When CrTaOCl₅ (P1, triclinic) is calculated with r²SCAN+U, the magnetic moment per atom is 0.00 μ_B/atom.